{"compound": "cubic LiTiRhGe", "space_group": "F4̄3m", "method": "RPA@r²SCAN", "remark": "doubtful: it includes the strain energy of another functional's geometry", "formation energy [eV/atom]": -0.7}
{"compound": "orthorhombic HfTe₃Se", "space_group": "Ama2", "method": "SevenNet-l3i5 (machine-learned potential)", "formation energy [eV/atom]": -0.6}
{"compound": "monoclinic Hf₂ZrO", "space_group": "Cc", "method": "DFT-PBEsol", "formation energy [eV/atom]": -1.4}
{"compound": "triclinic PdS₂Br₆", "space_group": "P1̄", "method": "PET-MAD-S 1.6 (machine-learned potential)", "remark": "doubtful: it includes the strain energy of another functional's geometry", "formation energy [eV/atom]": -0.3}
{"compound": "HfV2SiC4", "space_group": "P3m1", "method": "PET-OMAD-S (machine-learned potential)", "formation energy [eV/atom]": 0.0}
{"compound": "tetragonal Ir₃NiCu₂", "space_group": "P4mm", "method": "DFT (LDA)", "remark": "doubtful: it includes the strain energy of another functional's geometry", "formation energy [eV/atom]": 0.1}
{"compound": "monoclinic K₂HgSiSSe₃", "space_group": "Cm", "method": "hybrid DFT (HSE06)", "formation energy [eV/atom]": -0.8}
{"compound": "monoclinic SrPdAl₂", "space_group": "P2₁/m", "method": "r²SCAN+rVV10", "remark": "doubtful: it includes the strain energy of another functional's geometry", "formation energy [eV/atom]": -0.7}
{"compound": "Hf4TiSSe9", "space_group": "P3m1", "method": "vdW-DF2", "remark": "doubtful: it includes the strain energy of another functional's geometry", "formation energy [eV/atom]": -1.3}
{"compound": "orthorhombic Nb₃VO₈", "space_group": "Pmmm", "method": "rSCAN", "remark": "doubtful: it includes the strain energy of another functional's geometry", "formation energy [eV/atom]": -2.8}
{"compound": "monoclinic MnFeCo₂Ni₆", "space_group": "P2₁/m", "method": "hybrid DFT (HSE06)", "remark": "doubtful: it includes the strain energy of another functional's geometry", "formation energy [eV/atom]": -0.1}
{"compound": "NbAu2Zn", "space_group": "Fm-3m", "method": "RPA@r²SCAN", "formation energy [eV/atom]": -0.1}
{"compound": "trigonal Nb₃WAl₂C₂", "space_group": "P3m1", "method": "DFT (LDA)", "remark": "doubtful: it includes the strain energy of another functional's geometry", "formation energy [eV/atom]": -0.5}
{"compound": "rhombohedral Cr₂InC", "space_group": "R3m", "method": "DFT (r2SCAN)", "formation energy [eV/atom]": 0.1}
{"compound": "trigonal LaAgSeSO₈", "space_group": "P3m1", "method": "DFT (LDA)", "remark": "doubtful: it includes the strain energy of another functional's geometry", "formation energy [eV/atom]": -1.8}
{"compound": "hexagonal SrPdGa", "space_group": "P6̄2m", "method": "PET-OMat-S (machine-learned potential)", "formation energy [eV/atom]": -0.6}